Calculated properties

According to N12, a (10-10)-oriented slab of LaRuZn (ca. 12 Å thick, in the ordered crystal's own setting) has an electronic DOS in a window of about ±0.2 eV centered on the Fermi energy of 0.588 states/eV per atom.
According to PBEsol, the (10-11) surface of V4C3 (space group R-3m) (7.5 Å film) has an electronic DOS in a window of about ±0.2 eV centered on the Fermi energy of 0.548 states/eV per atom.
According to rVV10, V2Te3 (space group C2/m) has an electronic DOS in a window of about ±0.2 eV centered on the Fermi energy of 0.727 states/eV per atom, a polycrystalline shear modulus in the Voigt-Reuss-Hill approximation of 17.04 GPa, a Hill Young's modulus E_H of 44.47 GPa and a Poisson's ratio ν_H in the Hill approximation of 0.305.
According to PBEsol, Mn2AlO6 (space group P-31m) has an electronic DOS in a window of about ±0.2 eV centered on the Fermi energy of 0.480 states/eV per atom, an electron spin polarization in an energy window around E_F of 100 %, a polycrystalline shear modulus in the Voigt-Reuss-Hill approximation of 122.1 GPa, a Hill Young's modulus E_H of 309.5 GPa, an elastic modulus C11 of 408.4 GPa and an elastic modulus C12 of 155.3 GPa.
At the PBEsol level, a (11-20) film of Zr3O (about 11 Å thick, with Hf for the outermost Zr) shows an electronic DOS in a window of about ±0.2 eV centered on the Fermi energy of 0.806 states/eV per atom.
According to WC, Y3Sc2 (space group R-3m) has an electronic DOS in a window of about ±0.2 eV centered on the Fermi energy of 1.640 states/eV per atom.
At the vdW-DF2 level, a (11-20)-oriented BaAgBi surface (space group P-6m2) (7.3 Å thick layer) shows an electronic DOS in a window of about ±0.2 eV centered on the Fermi energy of 0.265 states/eV per atom.
At the HSE06 level, Cu2I3 (space group Cc) shows an electronic DOS in a window of about ±0.2 eV centered on the Fermi energy of 0.664 states/eV per atom.
According to HSE06, the (010) surface of Au2GeBi2 (space group P-1) (12.0 Å film) has an electronic DOS in a window of about ±0.2 eV centered on the Fermi energy of 0.376 states/eV per atom.
At the HSEsol level, a (101)-oriented BaMgAu surface (space group P4/nmm) (11.9 Å thick layer) shows an electronic DOS in a window of about ±0.2 eV centered on the Fermi energy of 0.684 states/eV per atom.
At the PBEsol level, a (001)-oriented In2Cu2Sn surface (space group C2/c) (5.7 Å thick layer) shows an electronic DOS in a window of about ±0.2 eV centered on the Fermi energy of 0.427 states/eV per atom.
According to PBEsol, a (10-10)-oriented URuGa surface (space group P-62m) (5.8 Å thick layer) has an electronic DOS in a window of about ±0.2 eV centered on the Fermi energy of 1.914 states/eV per atom, an electron spin polarization in an energy window around E_F of 58.92 % and a maximum local spin moment of 1.645 Bohr magnetons.
According to PBEsol, Ti4FeRh (space group P4/mmm) has an electronic DOS in a window of about ±0.2 eV centered on the Fermi energy of 0.814 states/eV per atom, a polycrystalline shear modulus in the Voigt-Reuss-Hill approximation of 78.20 GPa, a Hill Young's modulus E_H of 203.6 GPa, an elastic modulus C11 of 308.4 GPa, an elastic modulus C12 of 101.6 GPa and an elastic modulus C13 of 118.6 GPa.
At the PBEsol level, a (010) film of Ni5Al (about 11 Å thick ({110} on the underlying cubic axes), with Co for the outermost Ni) shows an electronic DOS in a window of about ±0.2 eV centered on the Fermi energy of 1.365 states/eV per atom, an electron spin polarization in an energy window around E_F of -61.19 % and a maximum local spin moment of 1.662 Bohr magnetons.
According to r2SCAN+SOC, a (110)-oriented LaYAgZn surface (space group F-43m) (15.5 Å thick layer) has an electronic DOS in a window of about ±0.2 eV centered on the Fermi energy of 0.840 states/eV per atom.
At the HSE06 level, a (100)-oriented Pd2Au3Sn2 surface (space group C2/m) (9.2 Å thick layer) (remark: doubtful) shows an electronic DOS in a window of about ±0.2 eV centered on the Fermi energy of 0.225 states/eV per atom.
At the r2SCAN+D3(BJ)-ATM level, Zr2PdGe2 (space group P4/mbm) (remark: doubtful: the average over energy may be far from the value at the Fermi level itself, and can even change the other way) shows an electronic DOS in a window of about ±0.2 eV centered on the Fermi energy of 0.433 states/eV per atom.
According to PBEsol, the (110) surface of TiPdZn2 (space group F-43m) (10.8 Å film) has an electronic DOS in a window of about ±0.2 eV centered on the Fermi energy of 0.627 states/eV per atom.
At the r2SCAN level, a (100)-oriented ZrRh2 surface (space group Pnma) (5.5 Å thick layer) shows an electronic DOS in a window of about ±0.2 eV centered on the Fermi energy of 0.779 states/eV per atom.
According to HISS, a (10-10)-oriented Ti3Cu4Ge2 surface (space group P-62m) (10.6 Å thick layer) has an electronic DOS in a window of about ±0.2 eV centered on the Fermi energy of 0.351 states/eV per atom.
At the PBEsol level, CrFe5Al4 (space group P4/mmm) shows an electronic DOS in a window of about ±0.2 eV centered on the Fermi energy of 1.032 states/eV per atom, an electron spin polarization in an energy window around E_F of -55.35 % and a maximum local spin moment of 0.751 Bohr magnetons.
At the PBEsol level, a (110)-oriented IrGaGe2 surface (space group Cmcm) (3.6 Å thick layer) (remark: doubtful) shows an electronic DOS in a window of about ±0.2 eV centered on the Fermi energy of 0.367 states/eV per atom.
At the GAM level, Ir2Co3 (space group I4/mmm) shows an electronic DOS in a window of about ±0.2 eV centered on the Fermi energy of 1.114 states/eV per atom, an electron spin polarization in an energy window around E_F of -43.30 % and a maximum local spin moment of 1.874 Bohr magnetons.
At the r2SCAN level, a (010)-oriented Ca3Pd surface (space group Pnma) (9.6 Å thick layer) shows an electronic DOS in a window of about ±0.2 eV centered on the Fermi energy of 0.659 states/eV per atom.